Relaxed structures from a DFT study of the As vacancy at the Ga core of the perfect 60° dislocation in GaAs (F-43m)

They can include metastable forms and reference structures, such as a clean host or a free molecule. Learned potentials proposed many of the starting structures, and made any amorphous part.

The defect in the dipole's cell (As287Ga288, charge -2, net moment 1 μB), relaxed in r2SCAN:
575
Lattice="18.9511 -19.7375 -0.8986 22.6495 19.7375 0.508 0 0 16.0337" pbc="T T T"
As 24.914 -0.362 -0.245
As 23.061 -3.669 -0.001
Ga 18.346 -2.877 -0.005
Ga 25.377 -2.798 -0.031
Ga 23.205 -6.131 0.129
As 16.108 -3.754 0.086
As 20.634 -16.855 0.212
Ga 23.015 -16.016 0.207
As 23.188 -13.546 0.236
Ga 25.553 -12.743 0.249
As 25.616 -10.248 0.226
Ga 20.932 -9.434 0.219
As 20.894 -6.973 0.158
As 27.982 -6.868 0.191
Ga 16.27 -6.196 0.224
As 30.405 -3.402 0.185
Ga 16.092 -16.041 0.269
As 16.262 -13.585 0.328
Ga 18.567 -12.737 0.266
As 18.625 -10.279 0.266
Ga 27.961 -9.393 0.26
Ga 30.331 -5.942 0.271
Ga 14.061 -9.489 0.389
As 14.014 -7.065 0.391
Ga 11.649 -3.026 0.415
As 11.14 -0.651 0.385
As 11.778 -10.301 0.514
Ga 32.892 -2.75 0.516
Ga 9.476 -6.381 0.621
As 7.164 -7.064 0.725
As 9.475 -3.995 0.744
As 40.414 -0.431 0.664
As 33.513 -0.334 0.735
Ga 35.901 0.427 0.697
As 36.432 2.855 0.841
Ga 5.172 -2.857 0.878
Ga 1.186 0.444 1.049
Ga 32.094 3.953 1.021
Ga 34.423 7.027 0.967
As 5.707 -0.438 1.075
Ga 8.133 0.332 1.07
As 8.816 2.748 1.139
As 32.113 6.345 1.064
As 29.859 3.109 1.162
As 11.312 6.011 1.248
Ga 27.571 7.036 1.219
Ga 29.813 10.261 1.161
Ga 11.355 3.458 1.264
Ga 13.652 6.93 1.325
As 13.659 9.45 1.273
As 27.527 9.468 1.252
Ga 16.006 10.275 1.348
Ga 25.335 13.588 1.343
Ga 25.424 3.788 1.423
As 18.404 6.152 1.407
As 25.296 6.224 1.367
Ga 20.712 6.983 1.403
As 20.669 9.445 1.378
Ga 22.973 10.286 1.353
As 23.029 12.744 1.383
As 16.07 12.761 1.354
Ga 18.427 13.56 1.398
As 25.506 16.042 1.422
As 14.448 -0.544 1.546
As 16.251 2.834 1.461
As 23.201 2.874 1.508
Ga 18.556 3.685 1.489
As 18.623 16.023 1.457
Ga 20.992 16.868 1.467
As 21.388 -0.425 1.741
Ga 16.68 0.385 1.664
Ga 23.657 0.434 1.7
As 28.267 -0.359 1.774
As 19.539 -3.706 2.019
As 26.632 -3.632 2.041
Ga 21.821 -2.865 1.971
Ga 30.273 0.881 1.998
Ga 14.938 -2.931 2.072
Ga 28.988 -2.734 2.108
Ga 19.52 -16.02 2.224
Ga 22.033 -12.724 2.24
As 22.095 -10.257 2.226
Ga 24.427 -9.431 2.22
As 17.429 -7.01 2.227
As 24.403 -6.957 2.153
Ga 19.71 -6.161 2.154
Ga 26.732 -6.102 2.174
As 17.183 -16.881 2.261
As 19.702 -13.56 2.263
Ga 15.168 -12.735 2.348
As 29.119 -10.299 2.285
Ga 17.482 -9.457 2.276
As 31.49 -6.882 2.306
As 15.198 -10.299 2.377
Ga 12.872 -6.27 2.413
As 12.755 -3.856 2.4
Ga 10.634 -9.53 2.542
Ga 33.867 -6.125 2.461
As 34.04 -3.647 2.516
As 10.615 -7.13 2.6
Ga 36.459 -2.867 2.576
As 36.972 -0.435 2.695
Ga 39.344 0.42 2.685
Ga 6.079 -6.216 2.754
Ga 8.465 -3.099 2.792
Ga 32.555 0.7 2.767
As 6.163 -3.781 2.856
Ga 35.434 3.776 2.868
As 35.529 6.202 2.948
As 2.266 -0.411 3.048
As 33.15 3.066 2.985
As 9.049 -0.729 3.096
Ga 4.644 0.439 3.077
As 5.196 2.869 3.108
Ga 7.646 3.628 3.137
Ga 30.984 7.103 3.093
Ga 28.745 3.899 3.178
As 7.756 6.123 3.159
As 28.704 6.308 3.235
Ga 10.136 6.907 3.229
As 30.961 9.508 3.15
As 12.663 2.707 3.307
Ga 12.493 10.331 3.257
Ga 26.4 10.293 3.273
As 26.431 12.734 3.327
Ga 13.146 0.234 3.427
As 26.58 2.915 3.418
Ga 14.987 3.636 3.422
As 14.876 6.122 3.353
As 21.878 6.164 3.415
Ga 17.206 6.965 3.397
Ga 24.153 7.027 3.372
As 17.182 9.442 3.361
As 24.108 9.473 3.355
Ga 19.511 10.265 3.382
As 19.577 12.73 3.399
Ga 21.903 13.571 3.396
Ga 24.434 16.89 3.443
As 19.76 2.86 3.521
Ga 22.035 3.705 3.493
As 22.099 16.029 3.46
As 17.906 -0.444 3.715
Ga 20.171 0.412 3.703
Ga 27.065 0.494 3.712
As 24.832 -0.422 3.769
As 23.032 -3.696 4.012
Ga 18.348 -2.878 4.002
Ga 25.345 -2.855 4.002
Ga 23.192 -6.158 4.142
As 16.109 -3.753 4.093
As 20.633 -16.856 4.221
Ga 23.014 -16.02 4.217
As 23.183 -13.552 4.245
As 25.608 -10.263 4.236
Ga 20.928 -9.445 4.229
As 20.882 -6.984 4.168
As 27.966 -6.907 4.207
Ga 16.272 -6.195 4.231
As 30.353 -3.436 4.195
Ga 16.104 -16.04 4.281
As 16.266 -13.584 4.339
Ga 25.549 -12.754 4.259
Ga 18.57 -12.74 4.276
As 18.623 -10.283 4.276
Ga 27.957 -9.422 4.274
Ga 30.315 -5.983 4.279
Ga 14.065 -9.486 4.397
As 14.016 -7.062 4.399
Ga 11.649 -3.022 4.425
As 11.14 -0.647 4.394
As 11.782 -10.297 4.523
Ga 32.885 -2.745 4.503
Ga 9.476 -6.375 4.633
As 7.164 -7.056 4.738
As 40.428 -0.433 4.677
As 33.493 -0.321 4.745
Ga 35.898 0.436 4.706
As 9.475 -3.991 4.755
Ga 5.174 -2.86 4.886
As 36.444 2.862 4.853
Ga 32.124 3.954 5.022
Ga 34.432 7.032 4.974
As 5.705 -0.439 5.084
Ga 8.132 0.33 5.078
Ga 1.194 0.444 5.061
As 8.814 2.746 5.147
As 32.121 6.347 5.075
As 29.883 3.117 5.174
Ga 29.813 10.272 5.178
Ga 11.353 3.456 5.272
As 11.31 6.009 5.255
Ga 13.65 6.925 5.334
Ga 27.553 7.073 5.255
As 13.659 9.444 5.282
As 27.519 9.494 5.272
Ga 25.446 3.737 5.419
As 18.402 6.151 5.415
As 25.304 6.189 5.363
Ga 20.709 6.982 5.413
As 20.67 9.446 5.386
Ga 16.007 10.266 5.359
Ga 22.972 10.295 5.364
As 23.029 12.749 5.392
As 16.076 12.75 5.365
Ga 18.432 13.555 5.409
Ga 25.339 13.582 5.351
As 25.508 16.038 5.43
As 16.248 2.832 5.469
As 23.205 2.862 5.511
Ga 18.552 3.684 5.5
As 18.634 16.018 5.471
Ga 21.001 16.866 5.478
As 14.447 -0.545 5.554
Ga 16.68 0.384 5.673
Ga 23.626 0.419 5.731
As 21.365 -0.437 5.753
As 28.271 -0.358 5.772
As 19.529 -3.714 6.031
Ga 21.809 -2.877 5.989
As 26.614 -3.646 6.065
Ga 14.939 -2.932 6.081
Ga 28.964 -2.761 6.124
Ga 30.257 0.905 6.074
Ga 19.52 -16.022 6.236
As 22.092 -10.262 6.237
Ga 24.424 -9.441 6.231
As 17.425 -7.014 6.237
As 24.395 -6.967 6.166
Ga 19.704 -6.168 6.166
Ga 26.726 -6.122 6.189
As 17.184 -16.883 6.274
As 19.7 -13.562 6.275
Ga 22.031 -12.728 6.251
As 29.118 -10.311 6.3
Ga 17.48 -9.461 6.286
As 31.484 -6.889 6.315
Ga 15.168 -12.736 6.359
As 15.196 -10.3 6.386
Ga 12.873 -6.272 6.423
As 12.756 -3.857 6.408
Ga 33.863 -6.128 6.461
As 34.028 -3.647 6.51
Ga 10.635 -9.532 6.552
As 10.616 -7.131 6.61
Ga 36.457 -2.868 6.579
As 36.968 -0.435 6.697
Ga 39.343 0.419 6.689
Ga 6.078 -6.215 6.769
Ga 8.464 -3.099 6.803
Ga 32.558 0.717 6.795
As 6.162 -3.781 6.867
Ga 35.441 3.777 6.88
As 33.152 3.076 7.001
As 35.528 6.202 6.958
As 9.048 -0.729 7.106
As 2.265 -0.412 7.061
Ga 4.644 0.438 7.088
As 5.194 2.867 7.118
Ga 7.645 3.625 7.147
Ga 30.987 7.099 7.108
Ga 28.752 3.898 7.207
As 7.754 6.118 7.17
As 28.705 6.308 7.243
Ga 10.136 6.899 7.241
As 30.962 9.504 7.16
As 12.661 2.705 7.316
Ga 12.492 10.323 7.266
Ga 26.398 10.294 7.3
As 26.43 12.734 7.343
Ga 13.147 0.232 7.437
As 26.584 2.914 7.431
Ga 14.985 3.633 7.431
As 14.876 6.119 7.361
As 21.878 6.159 7.419
Ga 17.206 6.962 7.407
Ga 24.155 7.016 7.365
As 17.183 9.438 7.371
As 24.108 9.465 7.356
Ga 19.511 10.263 7.391
As 19.579 12.729 7.409
Ga 21.905 13.572 7.407
As 19.761 2.857 7.527
Ga 22.039 3.699 7.502
As 22.104 16.029 7.473
Ga 24.437 16.889 7.451
As 17.901 -0.447 7.727
Ga 20.165 0.41 7.72
Ga 27.051 0.491 7.72
As 24.821 -0.425 7.78
As 23.026 -3.699 8.027
Ga 18.346 -2.88 8.016
Ga 25.337 -2.858 8.032
As 16.107 -3.756 8.104
As 20.631 -16.857 8.233
Ga 23.013 -16.021 8.227
As 25.607 -10.265 8.247
Ga 20.924 -9.447 8.24
As 20.879 -6.987 8.18
As 27.964 -6.909 8.221
Ga 16.27 -6.198 8.243
Ga 23.188 -6.161 8.157
As 30.348 -3.435 8.2
Ga 16.096 -16.043 8.294
As 23.183 -13.553 8.255
Ga 25.549 -12.756 8.269
Ga 18.565 -12.742 8.287
As 18.619 -10.286 8.287
Ga 27.956 -9.424 8.286
Ga 30.312 -5.984 8.287
As 16.261 -13.587 8.351
Ga 14.062 -9.49 8.407
As 14.014 -7.066 8.41
Ga 11.648 -3.026 8.434
As 11.14 -0.65 8.403
As 11.779 -10.302 8.534
Ga 32.887 -2.752 8.506
Ga 9.475 -6.381 8.643
As 7.164 -7.065 8.748
As 40.41 -0.43 8.692
As 33.504 -0.337 8.745
Ga 35.901 0.428 8.713
As 9.474 -3.995 8.764
Ga 5.173 -2.858 8.897
As 36.436 2.857 8.868
Ga 32.106 3.943 9.042
Ga 34.425 7.026 8.985
As 5.707 -0.439 9.094
Ga 8.133 0.331 9.088
Ga 1.184 0.443 9.072
As 32.116 6.339 9.091
As 8.815 2.747 9.157
As 29.863 3.13 9.212
Ga 29.813 10.26 9.192
Ga 11.353 3.456 9.283
As 11.31 6.008 9.268
Ga 13.652 6.923 9.342
Ga 27.565 7.038 9.286
As 13.661 9.441 9.289
As 27.525 9.469 9.289
Ga 25.44 3.767 9.427
As 18.403 6.148 9.424
As 25.296 6.205 9.363
Ga 20.711 6.98 9.42
As 20.67 9.443 9.394
Ga 16.006 10.269 9.365
Ga 22.973 10.286 9.37
As 23.03 12.743 9.399
As 16.074 12.754 9.37
Ga 18.431 13.557 9.415
Ga 25.336 13.587 9.362
As 25.507 16.041 9.441
As 16.249 2.831 9.478
As 23.208 2.865 9.515
Ga 18.554 3.681 9.508
As 18.631 16.021 9.477
Ga 20.997 16.868 9.485
As 14.446 -0.548 9.564
Ga 16.678 0.382 9.685
As 21.374 -0.432 9.763
As 28.239 -0.351 9.756
Ga 23.64 0.424 9.76
As 19.533 -3.712 10.042
Ga 21.814 -2.87 10.008
Ga 30.232 0.891 10.044
As 26.617 -3.634 10.084
Ga 14.936 -2.935 10.091
Ga 28.968 -2.739 10.13
Ga 19.515 -16.023 10.246
As 22.093 -10.26 10.247
Ga 24.424 -9.434 10.24
As 17.424 -7.016 10.247
As 24.398 -6.961 10.178
Ga 19.705 -6.166 10.179
Ga 26.727 -6.107 10.2
As 17.176 -16.885 10.287
As 19.7 -13.563 10.284
Ga 22.031 -12.726 10.26
As 29.118 -10.302 10.313
Ga 17.476 -9.464 10.298
As 31.49 -6.891 10.318
Ga 15.156 -12.744 10.371
As 15.19 -10.307 10.397
Ga 12.869 -6.278 10.432
As 12.753 -3.862 10.417
Ga 33.865 -6.122 10.467
As 34.035 -3.643 10.517
Ga 10.629 -9.543 10.563
As 10.613 -7.14 10.62
Ga 36.453 -2.865 10.584
As 36.933 -0.43 10.728
Ga 39.319 0.419 10.707
Ga 6.077 -6.214 10.775
Ga 8.464 -3.099 10.811
Ga 32.521 0.687 10.775
As 6.162 -3.78 10.875
Ga 35.415 3.765 10.895
As 33.131 3.038 11.009
As 35.515 6.188 10.969
As 9.049 -0.73 11.115
As 2.266 -0.412 11.067
Ga 4.644 0.439 11.096
As 5.196 2.869 11.127
Ga 30.974 7.078 11.128
Ga 7.646 3.628 11.157
As 7.755 6.122 11.18
As 30.96 9.487 11.174
As 12.664 2.705 11.325
Ga 28.79 3.817 11.345
As 28.712 6.25 11.274
Ga 10.136 6.905 11.251
Ga 12.495 10.326 11.27
Ga 26.397 10.296 11.302
As 26.429 12.736 11.349
Ga 13.147 0.233 11.446
As 26.563 2.936 11.409
Ga 14.988 3.635 11.44
As 14.877 6.121 11.371
As 21.878 6.16 11.428
Ga 17.207 6.964 11.415
Ga 24.156 7.014 11.38
As 17.182 9.441 11.379
As 24.109 9.464 11.365
Ga 19.511 10.263 11.398
As 19.577 12.729 11.416
Ga 21.904 13.568 11.413
As 19.763 2.856 11.535
Ga 22.042 3.699 11.508
As 22.1 16.027 11.479
Ga 24.434 16.89 11.46
As 17.905 -0.448 11.737
Ga 20.171 0.408 11.731
As 24.875 -0.381 11.784
Ga 27.135 0.549 11.801
As 23.053 -3.675 12.038
Ga 18.342 -2.884 12.024
As 16.103 -3.764 12.112
Ga 25.367 -2.804 12.063
As 20.634 -16.856 12.239
Ga 23.015 -16.017 12.235
Ga 20.93 -9.438 12.25
As 20.891 -6.977 12.189
As 27.974 -6.88 12.231
Ga 23.201 -6.135 12.17
As 30.38 -3.442 12.196
Ga 16.083 -16.047 12.304
As 23.186 -13.548 12.263
Ga 18.565 -12.741 12.296
Ga 25.551 -12.746 12.278
As 18.624 -10.283 12.295
As 25.612 -10.252 12.256
Ga 27.956 -9.401 12.297
Ga 16.26 -6.209 12.251
Ga 30.324 -5.968 12.287
As 16.259 -13.59 12.359
Ga 14.037 -9.518 12.416
As 14.003 -7.087 12.417
Ga 11.648 -3.025 12.442
As 11.14 -0.65 12.412
As 11.752 -10.354 12.54
Ga 32.864 -2.747 12.497
Ga 9.475 -6.379 12.65
As 40.419 -0.434 12.692
Ga 35.816 0.429 12.742
As 7.163 -7.06 12.754
As 9.474 -3.994 12.772
As 33.381 -0.317 12.789
Ga 5.172 -2.858 12.904
As 36.417 2.849 12.88
Ga 34.368 6.958 12.995
As 5.707 -0.439 13.101
Ga 8.133 0.331 13.096
Ga 1.188 0.444 13.076
Ga 31.966 3.764 13.05
As 32.057 6.206 13.092
As 29.807 2.621 13.231
As 8.817 2.747 13.165
Ga 29.811 10.267 13.195
Ga 11.355 3.457 13.291
As 11.312 6.01 13.275
Ga 27.565 7.057 13.276
As 13.659 9.449 13.3
As 27.521 9.483 13.29
Ga 25.444 3.754 13.428
As 18.404 6.15 13.432
As 25.302 6.201 13.375
Ga 13.652 6.929 13.351
Ga 20.712 6.981 13.428
As 20.669 9.445 13.402
Ga 16.006 10.273 13.373
Ga 22.973 10.286 13.378
As 23.029 12.743 13.408
As 16.071 12.759 13.379
Ga 18.429 13.558 13.422
Ga 25.335 13.586 13.369
As 25.506 16.04 13.448
As 16.251 2.833 13.487
As 23.206 2.868 13.525
Ga 18.557 3.683 13.515
As 18.625 16.021 13.484
Ga 20.993 16.864 13.493
As 14.447 -0.547 13.572
Ga 28.566 0.052 13.74
Ga 16.679 0.383 13.692
As 21.389 -0.426 13.772
Ga 23.661 0.428 13.753
As 19.535 -3.709 14.048
Ga 21.815 -2.865 14.007
As 26.768 -3.453 14.072
Ga 14.936 -2.935 14.098
Ga 29.232 -2.363 14.115
Ga 24.448 -9.392 14.247
As 24.448 -6.902 14.181
Ga 19.705 -6.163 14.182
Ga 26.781 -5.972 14.198
As 17.183 -16.883 14.289
Ga 19.521 -16.016 14.251
As 19.708 -13.554 14.29
Ga 22.041 -12.71 14.267
As 29.122 -10.299 14.316
As 22.112 -10.238 14.253
Ga 17.473 -9.463 14.302
As 17.424 -7.015 14.254
As 31.488 -6.874 14.331
Ga 15.149 -12.747 14.374
As 15.188 -10.309 14.403
Ga 12.868 -6.279 14.438
As 12.754 -3.863 14.424
Ga 33.864 -6.109 14.477
As 34.016 -3.631 14.525
Ga 10.627 -9.546 14.564
As 10.613 -7.142 14.623
Ga 36.441 -2.867 14.593
As 36.951 -0.434 14.706
Ga 39.33 0.419 14.7
Ga 6.077 -6.213 14.782
Ga 8.464 -3.098 14.818
As 6.161 -3.779 14.882
Ga 32.347 0.666 14.857
Ga 35.383 3.75 14.899
As 33.089 3.016 15.03
As 35.507 6.179 14.976
As 9.049 -0.729 15.122
As 2.265 -0.412 15.074
Ga 4.644 0.439 15.104
As 5.197 2.869 15.134
Ga 28.763 3.779 15.129
Ga 30.969 7.07 15.104
Ga 7.647 3.629 15.164
As 7.757 6.124 15.186
As 28.715 6.222 15.235
As 30.958 9.481 15.169
As 12.664 2.706 15.333
Ga 10.138 6.908 15.257
Ga 12.494 10.339 15.282
Ga 26.396 10.299 15.307
Ga 14.988 3.636 15.447
As 14.877 6.123 15.379
As 21.878 6.164 15.438
Ga 17.207 6.966 15.422
Ga 24.158 7.014 15.384
As 17.181 9.443 15.387
As 24.109 9.464 15.375
Ga 19.511 10.265 15.406
As 19.575 12.731 15.425
As 26.428 12.738 15.357
Ga 21.902 13.569 15.422
Ga 13.147 0.233 15.453
As 19.766 2.86 15.545
As 26.534 2.976 15.474
Ga 22.044 3.705 15.513
As 22.099 16.027 15.488
Ga 24.433 16.89 15.468
As 17.908 -0.443 15.743
Ga 20.174 0.412 15.732
Ga 27.174 0.58 15.653
